First-principles data

pristine Mo(110), reaction Hf(NMe2)4 → Hf(NMe2)3* + NMe2* (Hf(NMe2)4 = tetrakis(dimethylamido)hafnium) at a full inhibitor layer of butanethiol (bound by BuSH → C4H9S* + ½ H2; 5.9 per nm²), 1.54 nm² periodic slab, gas held at 10 Pa by transition-state theory on optB88-vdW//r²SCAN+rVV10 (remark: not checked against measurements; a surface atom is drawn up, over an unknown barrier; from a constrained structure, not a true saddle; with estimated vibrations) → decadic logarithm of the rate coefficient in s⁻¹ for reaction out of the adsorbed state at 250 °C -60.4
amorphous HfO$_{2}$ with 6.7 OH/nm², reaction SiMe3(NEt2) → SiMe3* + NEt2* (SiMe3(NEt2) = (diethylamino)trimethylsilane), 1.19 nm² periodic slab, gas held at 10 Pa by transition-state theory on ωB97M-V//r²SCAN+rVV10 (remark: r2SCAN+rVV10 missed its lab check on sticking probabilities; one patch of a glass that a learned potential made; with estimated vibrations) → decadic logarithm of the rate coefficient in s⁻¹ for reaction out of the adsorbed state at 250 °C -4.3
amorphous SiO$_{2}$ with 4.1 OH/nm², reaction O-H* + Ru(chd)(CO)3 → O-Ru(CO)3(chd·H)* (Ru(chd)(CO)3 = tricarbonyl(1,3-cyclohexadiene)ruthenium) at a full inhibitor layer of butylphosphonic acid (bound by BuPO3H2 + OH* → PC4H10O3* + H2O; 3.4 per nm²), less one molecule per cell,, 1.45 nm² periodic slab, gas held at 10 Pa by transition-state theory on HSE06-D3(BJ)//r²SCAN+rVV10 (remark: not checked against measurements; one patch of a glass that a learned potential made; the slab has a lower form; with estimated vibrations) → decadic logarithm of the rate coefficient in s⁻¹ for reaction out of the adsorbed state at 250 °C -13.6
pristine W(110), reaction Hf(NMe2)4 → Hf(NMe2)3* + NMe2* (Hf(NMe2)4 = tetrakis(dimethylamido)hafnium) at a full inhibitor layer of 1-hexyne (bound by BuCCH → C6H9* + ½ H2; 5.4 per nm²), 1.48 nm² periodic slab, gas held at 10 Pa by transition-state theory on optB88-vdW//r²SCAN+rVV10 (remark: not checked against measurements; from a constrained structure, not a true saddle; with estimated vibrations) → decadic logarithm of the rate coefficient in s⁻¹ for reaction out of the adsorbed state at 250 °C -49.3
hydroxylated monoclinic ZrO2(-111), with 4.5 bridging OH per nm², reaction [C4H8O]H* + MoO2Cl2 → [C4H8O]MoOCl2(OH)* at a full inhibitor layer of butanal (bound by butanal + H* → C4H9O*; 3.0 per nm²), less one molecule per cell,, 1.33 nm² cell, gas at 10 Pa by transition-state theory on optB88-vdW//r²SCAN+rVV10 (remark: not checked against measurements; with estimated vibrations) → decadic logarithm of the rate coefficient in s⁻¹ for reaction out of the adsorbed state at 400 °C -2.9
amorphous Si$_{3}$N$_{4}$ surface with 4.3 NH$_{2}$ nm⁻² and 4.3 NH nm⁻², reaction N-H* + HfCp2Cl2 → N-Hf(C5H5)2Cl* + HCl (HfCp2Cl2 = dichlorobis(cyclopentadienyl)hafnium) at a full inhibitor layer of acetylacetone (enol) (bound by Hacac + NH2* → C5H7O2* + NH3; 3.4 per nm²), 1.16 nm² periodic slab, gas held at 10 Pa by transition-state theory on optB88-vdW//r²SCAN+rVV10 (remark: not checked against measurements; from a constrained structure, not a true saddle; its edge-sharing tetrahedra may be unusually reactive; one patch of a glass that a learned potential made; the slab has a lower form; with estimated vibrations) → decadic logarithm of the rate coefficient in s⁻¹ for reaction out of the adsorbed state at 250 °C -74.9
bare TiN(100) surface, reaction Si2Cl6 → Si(SiCl3)Cl2* + Cl*, 1.16 nm² periodic slab, gas held at 10 Pa by transition-state theory on rev-vdW-DF2//r²SCAN+rVV10 (remark: this method missed its lab check on sticking probabilities; a lower path may exist; an unconfirmed saddle; the adsorbed molecule has a nearly broken bond; with estimated vibrations) → decadic logarithm of the rate coefficient in s⁻¹ for reaction out of the adsorbed state at 250 °C 10.1
Si(100)-(2×1) with H-Si-Si-H surface dimers (one H per dimer atom), reaction BCl3 → BCl2* + Cl*, 1.18 nm² periodic slab, gas held at 10 Pa by transition-state theory on optB88-vdW//r²SCAN+rVV10 (remark: r2SCAN+rVV10 missed its lab check on sticking probabilities; with estimated vibrations) → decadic logarithm of the rate coefficient in s⁻¹ for reaction out of the adsorbed state at 250 °C -5.4
Cu$_{2}$O(100) with 5.6 bridging OH/nm² (model of native copper oxide), reaction O-[C4H12NSi]* + MoCl5 → O-MoCl4* + [C4H12NSi]Cl at a full inhibitor layer of bis(dimethylamino)dimethylsilane (bound by SiMe2(NMe2)2 + H* → SiC4H12N* + C2H7N; 1.4 per nm²), 1.43 nm² periodic slab, gas held at 10 Pa by transition-state theory on optB88-vdW//r²SCAN+rVV10 (remark: not checked against measurements; with estimated vibrations) → decadic logarithm of the rate coefficient in s⁻¹ for reaction out of the adsorbed state at 400 °C -1.8
bare C54-TiSi2(001), reaction SiMe3(NMe2) → SiMe3* + NMe2* (with further changes of bonds; SiMe3(NMe2) = (dimethylamino)trimethylsilane), 1.57 nm² cell, gas at 10 Pa by transition-state theory on rev-vdW-DF2//r²SCAN+rVV10 (remark: this method missed its lab check on sticking probabilities; includes a rearrangement of the surface; the slab has a lower form) → decadic logarithm of the rate coefficient in s⁻¹ for reaction out of the adsorbed state at 250 °C 4.1
amorphous Ta$_{2}$O$_{5}$ with 4.7 OH/nm², reaction Si(nPr)(OMe)3 → Si(nPr)(OMe)2* + OMe* (Si(nPr)(OMe)3 = trimethoxy(propyl)silane), 1.27 nm² periodic slab, gas held at 10 Pa by transition-state theory on HSE06-D3(BJ)//r²SCAN+rVV10 (remark: r2SCAN+rVV10 missed its lab check on sticking probabilities; one patch of a glass that a learned potential made; the slab has a lower form) → decadic logarithm of the rate coefficient in s⁻¹ for reaction out of the adsorbed state at 250 °C 4.1
bare Cu(111), reaction [C5HF6O2]* + HfCp(NMe2)3 → NMe2* + [C5HF6O2]Hf(C5H5)(NMe2)2* (HfCp(NMe2)3 = (cyclopentadienyl)tris(dimethylamido)hafnium) at a full inhibitor layer of hexafluoroacetylacetone (enol) (bound by Hhfac → C5HO2F6* + ½ H2; 2.7 per nm²), 1.48 nm² cell, gas at 10 Pa by transition-state theory on optB88-vdW//r²SCAN+rVV10 (remark: not checked against measurements; from a constrained structure, not a true saddle; with estimated vibrations) → decadic logarithm of the rate coefficient in s⁻¹ for reaction out of the adsorbed state at 250 °C -5.9